[sX-LDA] PtS6SnZr in #163: computed VBM–CBM gap = 1.7 eV